Computed values

- Si dangling bond (backed by three O) with added H near the interface of SiO2 on Si0.75Ge0.25(110) strained to Si, 4.3 angstroms inside the SiO2 (amorphous) from interface 2: HISS (remark: one site in one model; a lower structure may be missing; the same calculation in HSE06 missed its lab check) energy change upon passivation, with atoms supplied by or released as H2 molecules and the Fermi energy at the center of the Si0.75Ge0.25 bandgap (negative when exothermic) -1.85 eV
- C_Si + H near the 4H-SiC/SiO2 interface (polar faces), 0.8 Å inside 4H-SiC from interface 1, SiO2/4H-SiC on the (0001) Si face: DFT-r2SCAN (remark: one site in one model; the passivant doesn't stay bonded at the defect; not checked against measurements) ΔE_rxn of passivation by atom exchange with molecular H2 (< 0 if exothermic, mid-gap Fermi level in 4H-SiC) -0.37 eV